First-principles data

Calculations on the BaPt$_3$(10-10) surface (space group R-3m, #166) (thickness t = 7.9 Å) with HSE12s (remark: doubtful: it includes the strain energy of another functional's geometry) yield a specific surface energy of 1.40 J/m².

Calculations on the (11-20) surface of SrPdF6 (space group R-3m) (3.6 Å film) with optB88-vdW (remark: doubtful: it includes the strain energy of another functional's geometry) yield a specific surface energy of 0.39 J/m².

Calculations on the Cs$_2$CdGeTe$_4$(100) surface (space group I-42m, #121) (thickness t = 4.5 Å) with PET-MAD-S 1.6 (machine-learned potential) yield a specific surface energy of 0.21 J/m².

Calculations on the AgCuAl(010) surface (space group P2$_1$/m, #11) (thickness t = 4.4 Å) with vdW-DF-C09 yield a specific surface energy of 1.44 J/m².

Calculations on the KCdSbCl$_6$(11-20) surface (space group P312, #149) (thickness t = 13.7 Å) with N12 (remark: doubtful: it includes the strain energy of another functional's geometry) yield a specific surface energy of 0.07 J/m².

With SevenNet-l3i5 (machine-learned potential), we obtain for the Zr$_3$IrNi$_2$Zn$_3$(10-10) surface (space group P-62m, #189) (thickness t = 6.1 Å) a specific surface energy of 1.50 J/m².

Calculations on the (100) surface of BaIr2Sn2 (space group I4/mmm) (8.9 Å film) with PBEsol yield a specific surface energy of 1.01 J/m².

With HSEsol+SOC, we obtain for the (100) surface of HfTi2O (space group Cmmm) (9.2 Å film) (remark: doubtful: it includes the strain energy of another functional's geometry) a specific surface energy of 2.20 J/m².

Calculations on the YbNi$_2$P$_2$(100) surface (space group I4/mmm, #139) (thickness t = 5.8 Å) with MACE-MPA-0 (machine-learned potential) yield a specific surface energy of 1.39 J/m².

With HSE06, we obtain for the LaPtBN(100) surface (space group P4/nmm, #129) (thickness t = 3.8 Å) (remark: doubtful: it includes the strain energy of another functional's geometry) a specific surface energy of 1.42 J/m².

Calculations on the TiW$_6$(11-20) surface (space group R-3, #148) (thickness t = 17.6 Å) with r2SCAN yield a specific surface energy of 3.73 J/m².

With r2SCAN+D3(BJ)-ATM, we obtain for the Hf$_2$TiN(100) surface (space group Immm, #71) (thickness t = 11.3 Å) a specific surface energy of 2.83 J/m².